First-principles data

Crystal  Case  Method  Remark  Result
Si(100)-(2×1) slab fully F-capped at the dimers, one F per dimer atom  etch step (*Si)2(*SiF)SiF + HF(g) → (*Si)2SiF2 + *SiHF (HF breaking the Si-Si dimer bond), surface unit cell of 1.18 nm²  transition-state theory on rev-vdW-DF2//r2SCAN+rVV10  r2SCAN+rVV10 missed its lab check on barriers  lg(r/s⁻¹) per free surface site at 25 °C, starting from the gas at a pressure of 1 Torr -15.2; lg(r/s⁻¹) per free surface site at 250 °C, starting from the gas at a pressure of 1 Torr -7.3; lg(r/s⁻¹) per free surface site at 600 °C, starting from the gas at a pressure of 1 Torr -3.0; log10 of the rate constant (s⁻¹) from the adsorbed state at 25 °C -9.0; log10 of the rate constant (s⁻¹) from the adsorbed state at 250 °C 0.3
(101) surface of α-cristobalite SiO2 with a single-silanol density of 4.9 nm⁻²  etch step (*O)3Si(CF3) + HF(g) → (*O)3SiF + CHF3(g) (HF replacing CF3), 1.63 nm² supercell  transition-state theory on HSE06-D3(BJ)//r2SCAN+rVV10 with a ωB97M-V cluster correction  r2SCAN+rVV10 missed its lab check on barriers  log10 of the rate of passage through the TS in s⁻¹ per free site from the gas-phase reactant at 1 Torr and 250 °C -15.3; log10 of the rate of passage through the TS in s⁻¹ per free site from the gas-phase reactant at 1 Torr and 600 °C -7.9; log10 of the rate constant in s⁻¹ for reaction from the adsorbed state at 25 °C -29.1; log10 of the rate constant in s⁻¹ for reaction from the adsorbed state at 250 °C -11.0; log10 of the rate constant in s⁻¹ for reaction from the adsorbed state at 600 °C -1.3